DFT results

V4TiC5 [R-3m] (at 6 GPa) was studied in GFN1-xTB (tight binding), where its volume equals 8.6 Å^3/atom.
CuIr$_{7}$ [Fm$\bar{3}$m, cubic] ((001) biaxial strain, ε = -3%) was studied in GFN1-xTB (tight binding), where its volume equals 14.6 Å^3/atom.
Pb3SnMgTe5 [R3m] was studied in r2SCAN, where its volume equals 32.7 Å^3/atom.
Within r2SCAN, Hg$_{2}$CdSeTe$_{2}$ [P3m1, trigonal] is found to have a C$_{44}$ of 11.90 GPa, a VRH Poisson's ratio of 0.357, a longitudinal sound velocity v$_{l}$ (polycrystalline) of 2.952 km s⁻¹, a S-wave velocity of the polycrystalline material of 1.392 km s⁻¹ and a θ$_{D}$ from elastic constants of 144.9 K.
LuAgO2 [P63/mmc] was studied in r2SCAN, where its calculated lowest direct band-gap energy E$_{dir}$ equals 2.739 eV.
Within PBEsol+D3(BJ), carbon dioxide [P4$_{2}$/mnm, tetragonal] is found to have a K$_{0}$ of 6 GPa. As measured, CO2 (Pa-3) has a bulk modulus of 6.35 GPa (150 K, adiabatic).
Within HSE06, Ba$_{5}$TaSb$_{3}$O$_{15}$ [P3m1, trigonal] (lattice parameters set to Sr$_{5}$TaSb$_{3}$O$_{15}$ values) is found to have a calculated band gap E$_{g}$ of 2.91 eV.
BaNiGe3 [I4mm] was studied in PBEsol, where its mean density of states in a window of roughly ±0.2 eV centred on E$_{F}$ equals 0.352 states/eV per atom.
Within PBEsol, InAl$_{3}$N$_{4}$ [R3m, rhombohedral] is found to have an isotropic shear modulus μ (Hill approximation) of 91.86 GPa, a Hill-averaged Young's modulus of 235.4 GPa, a C$_{11}$ of 326.7 GPa, a C$_{12}$ of 110.0 GPa and a C$_{13}$ of 87.06 GPa.
AuScO$_{2}$ [R$\bar{3}$m, rhombohedral] was studied in r2SCAN, where its K$_{0}$ equals 150 GPa.
sodium trichlorostannate [Cm, monoclinic] was studied in PBEsol, where its static dielectric constant ε$_{0}$ equals 24.0.
Within SevenNet-0 (machine-learned potential), K$_{2}$ZnSnSe$_{4}$ [I$\bar{4}$2m, tetragonal] is found to have a volume of 28.9 Å^3/atom.
Within HSE12, ilmenite-type ZnSiO3 [R-3] (+2% biaxial strain in the (10-10) plane) is found to have a calculated lowest direct band-gap energy E$_{dir}$ of 6.294 eV.
La$_{2}$AgAuSn$_{4}$ [Amm2, orthorhombic] (lattice parameters set to La$_{2}$AgAuGa$_{4}$ values) was studied in r2SCAN, where its mean nearest-neighbour (NN) spacing equals 2.800 Å and its ⟨d⟩ from the Sn site to its 5 NNs equals 2.790 Å.
bismuth tungsten oxide [C2/m, monoclinic] (biaxially strained by -3% in the (100) plane, cell otherwise fixed) was studied in PBEsol, where its average electron effective mass equals 1.51 m_0.
Within HSE06, Al9Y3N2 [P-3m1] is found to have a K$_{0}$ of 86 GPa.